Computed values

Compound, Symmetry, Method, Result
Ba2CuAl4Si3, P-4m2, r2SCAN, shortest Al–Si bond length 2.56 Å; shortest Cu–Al bond length 2.56 Å; shortest Ba–Cu bond length 3.41 Å
RuRh2Al8, Immm, r2SCAN, worst-axis ρ_0λ 29.0 ×10⁻¹⁶ Ω m²
osmium(IV) chloride (OsCl4), Cmmm, r2SCAN+rVV10 shifted to the HSE06 gap, theoretical offset of the absorption onset above the band gap 0.23 eV; direct absorption edge (α = 10 μm⁻¹) 2.57 eV; α_dir(589 nm) 0.039 per μm; photovoltaic efficiency limit of a 0.5 μm film from direct optical transitions 15.9 %
lithium hexafluororhodate(IV) (Li2RhF6), P42/mnm, r2SCAN, mean Rh spin moment together with the spin it induces in its surroundings 1 μ_B
Ge3Sr2Zn5, Ibam, r2SCAN, mean Bader basin volume V_Bader of Sr 18.8 Å³; mean Bader basin volume V_Bader of Zn 17.5 Å³; mean Bader basin volume V_Bader of Ge 24.7 Å³
Ca2LaNi4Ga2, C2/m, r2SCAN, N(E_F) 0.59 per eV per atom
AgHfNTi2, P4/mmm, r2SCAN, Hf-site V_zz -25.2 ×10²¹ V/m²; hafnium electric field gradient (EFG) asymmetry parameter 0.00; unsigned quadrupole coupling constant (QCC) of Hf 2050 MHz; highest Hf NQR frequency 439 MHz; Ti-site V_zz -7.69 ×10²¹ V/m²; titanium electric field gradient (EFG) asymmetry parameter 0.06
N2Pa2Po, I4/mmm, r2SCAN, absorption cross section per unit volume of a small sphere in water from 400 to 700 nm 5.9 μm²/μm³; absorption cross section per unit volume of a small sphere in water from 700 to 1350 nm 4.1 μm²/μm³
F10Fe3Li5O2, P1, r2SCAN+U, magnetic moment per atom 0.25 Bohr magnetons per atom
V2Pd6Zn, Fmmm, r2SCAN, V-site V_zz -1.58 ×10²¹ V/m²; vanadium electric field gradient (EFG) asymmetry parameter 0.45; unsigned quadrupole coupling constant (QCC) of V 1.98 MHz; highest V NQR frequency 0.416 MHz; Zn-site V_zz 1.24 ×10²¹ V/m²; zinc electric field gradient (EFG) asymmetry parameter 0.78
MnNa2S6Sn2, C2/m, r2SCAN, electron effective mass m_e* along the a direction 0.58 m_0; m_e*[010] 0.75 m_0; m_e* (⊥ ab) 2.1 m_0
Cu2MnRb2S4, P42/mcm, HSE06, theoretical E_g (one spin channel) 3.21 eV